GGA-PBE run on trigonal GaAlNP (space group P3m1, trigonal), Sn on the Ga site, 1 of 9 replaced (remark: doubtful: it includes the strain energy of another functional's geometry) finished: substitution energy = 1.98 eV
PET-OMat-S (machine-learned potential) run on monoclinic PbSi5C6 (space group Cm, monoclinic), Ga on the Si site (site 3 of 5), 1 of 10 replaced finished: substitution energy = 1.56 eV
r2SCAN+D3(BJ)-ATM run on glaserite-type K3NaSe2O8 (space group P-3m1), V substituting for Se, 1 in 6 finished: substitution energy = -3.77 eV
r²SCAN run on rhombohedral NbMoAl10 (space group R-3, rhombohedral), Si on the Al site (next to 9 Al and 3 Mo), 1 of 40 replaced finished: substitution energy = 0.55 eV
PET-OMat-S (machine-learned potential) run on monoclinic Al7P2As2Sb3 (space group Cm, monoclinic), Si on the As site (site 1 of 2), 1 of 6 replaced finished: substitution energy = 1.63 eV
GGA-PBEsol run on D022 TiAl3 (space group I4/mmm), Zr substituting for Ti, 1 in 9 finished: substitution energy = -0.14 eV
r²SCAN run on monoclinic ordered Ga0.5Al0.5As (space group Cm, monoclinic), Zn on the Ga site (site 2 of 2), 1 of 9 replaced finished: substitution energy = 0.99 eV
SCAN run on tetragonal LaRuSi (space group P4/nmm, tetragonal), Cu on the Ru site, 1 of 8 replaced (remark: doubtful: it includes the strain energy of another functional's geometry) finished: substitution energy = 1.20 eV
SevenNet-0 (machine-learned potential) run on Ge2BiSbTe5 (space group R3m), Hf substituting for Bi, 1 in 4 (remark: doubtful: it includes the strain energy of another functional's geometry) finished: substitution energy = -1.01 eV
MACE-MPA-0 (machine-learned potential) run on hexagonal MgZrInC (space group P-6m2, hexagonal), O on the C site, 1 of 8 replaced finished: substitution energy = -4.51 eV
r2SCAN+D3(BJ) run on In2GaAl2As5 (space group Cm), Se substituting for As (next to 1 Al and 3 In), 1 in 15 (remark: doubtful: it includes the strain energy of another functional's geometry) finished: substitution energy = 0.35 eV
GGA-PBE run on rhombohedral TiCrC2 (space group R-3m, rhombohedral), P on the C site, 1 of 14 replaced (remark: doubtful) finished: substitution energy = 0.11 eV
MS2 run on hexagonal Ti3V2Si3 (space group P6_3/mcm, hexagonal), Mn on the vanadium site, 1 of 8 replaced (remark: doubtful: it includes the strain energy of another functional's geometry) finished: substitution energy = 0.45 eV
GGA-PBE run on Hf2ZrTiN4 (space group P2/m), Nb substituting for Ti, 1 in 4 finished: substitution energy = 1.12 eV
rSCAN run on titanium mononitride (TiN), P on the N site, 1 of 16 replaced (remark: doubtful: it includes the strain energy of another functional's geometry) finished: substitution energy = 4.36 eV
DFT-LDA run on trigonal ordered AlTe0.25Se0.25S0.5 (space group P3m1, trigonal), Cl on the S site (site 1 of 2), 1 of 8 replaced (remark: doubtful: it includes the strain energy of another functional's geometry) finished: substitution energy = 0.73 eV
GGA-PBE run on orthorhombic ordered TiSi0.75Ge0.25 (space group Fmmm, orthorhombic), Zr on the Ti site (site 2 of 2), 1 of 16 replaced (remark: doubtful: it includes the strain energy of another functional's geometry) finished: substitution energy = 0.09 eV
PET-OMat-S (machine-learned potential) run on Pd5CaSe (space group P4/mmm), Zn substituting for Ca, 1 in 4 finished: substitution energy = 1.00 eV
MS2 run on rhombohedral Ta3NbC3 (space group R3m, rhombohedral), P on the C site (site 2 of 3), 1 of 12 replaced (remark: doubtful: it includes the strain energy of another functional's geometry) finished: substitution energy = 2.10 eV
GGA-PBE run on cubic BZO (space group Pm-3m, cubic), Sn on the Zr site, 1 of 8 replaced (remark: doubtful: it includes the strain energy of another functional's geometry) finished: substitution energy = 5.90 eV
RPBE run on trigonal ordered GaAs0.5Sb0.5 (space group P3m1, trigonal), P on the As site (site 3 of 3), 1 of 9 replaced (remark: doubtful: it includes the strain energy of another functional's geometry) finished: substitution energy = 0.08 eV
PBE+D4 run on rhombohedral K4PCl (space group R-3m, rhombohedral), C on the P site, 1 of 4 replaced (remark: doubtful: it includes the strain energy of another functional's geometry) finished: substitution energy = 5.69 eV
r²SCAN run on orthorhombic BaHgGeSe4 (space group Ama2, orthorhombic), B on the Ge site, 1 of 4 replaced (remark: doubtful: it includes the strain energy of another functional's geometry) finished: substitution energy = 1.56 eV
MACE-MPA-0 (machine-learned potential) run on orthorhombic yttrium orthoaluminate (YAlO3) (space group Imma, orthorhombic), Ti on the Y site, 1 of 8 replaced finished: substitution energy = 2.81 eV